{"compound": "Al in Si(001) (strain +3.5%, Δμ_Sb = −0.44 eV)", "method": "LDA", "surface free energy [J/m2]": 0.865, "critical Δμ for surface clearing [eV]": -0.960, "average surface stress σ_s [N/m]": 0.400, "distance from a phase boundary [eV]": 0.47, "seg. energy [eV]": -0.551}